hexagonal ReTe2W (#174) | r²SCAN+rVV10 | net transport spin polarization along the majority-spin direction: 62 % | rms electron velocity at the Fermi level: 1.89 10⁵ m/s | smallest principal plasma frequency: 0.39 eV | resistivity × mean free path (ρλ): 91.3 10⁻¹⁶ Ω m² | ρλ along the best axis: 36.3 10⁻¹⁶ Ω m² | worst-axis ρλ product: 376.9 10⁻¹⁶ Ω m²